Computed values

Crystal & Symmetry & Theory & Result \\
\hline
rhombohedral Cd$_5$SSe$_3$Te & R3m & DFT-r2SCAN & softest optical mode frequency at q = 0 (negative if unstable) 22.01 1/cm; average κ$_L$ at 300 K 4.599 W/m-K; κ$_{lat}$ ⊥ c at 300 K 4.800 W/m-K; directionally averaged lattice thermal conductivity at 300 K without isotope scattering 4.668 W/m-K \\
Sc2SeTe & R-3m & DFT (LDA) & softest optical mode frequency at q = 0 (negative if unstable) 128.7 1/cm \\
monoclinic Sn$_2$Ge$_2$S$_2$TeSe & Pm & vdW-DF3-opt1 & formation enthalpy -0.34 eV per atom \\
RbTlTe & R3m & DFT-r2SCAN & cell volume per atom 44.0 Å³ per atom \\